Calculations on a Zn atom (bonded to 4 O at 1.90 to 2.05 Å) in a-InGaZnO4 obtained at a quenching rate of 3 K ps⁻¹ (defect-free, quenched sample 1) with DFT (r2SCAN) (remark: such values missed their lab check; a learned potential made the glass) yield a quadrupole coupling C_Q of ⁶⁷Zn of 27.3 MHz and a field-gradient asymmetry η of 0.89. With LAK on r²SCAN geometries, we obtain for a Zn atom (bonded to 4 O; 3.86 Å from the defect) at interstitial H (charge -1; as H on metal; nearest metals In at 1.8 Å, Zn at 1.9 Å, In at 2.7 Å, Zn at 2.8 Å and Zn at 3.6 Å) in amorphous In-Ga-Zn oxide (In:Ga:Zn = 5:1:3) (remark: such values missed their lab check; a learned potential made the glass; usually not the lowest form at this charge) a quadrupole coupling C_Q of ⁶⁷Zn of 23.8 MHz. With LAK on r²SCAN geometries, we obtain for a Zn atom (bonded to 4 O; 3.96 Å from the defect) at an O vacancy holding one H (charge +1; as H on metal; the missing O was bonded to 1 In and 3 Zn; nearest metals Zn at 2.0 Å, Zn at 2.0 Å, In at 2.4 Å, Zn at 2.4 Å and Zn at 3.2 Å) in amorphous In-Zn oxide (In:Zn = 1:3) (remark: such values missed their lab check; a learned potential made the glass) a quadrupole coupling C_Q of ⁶⁷Zn of 21.9 MHz.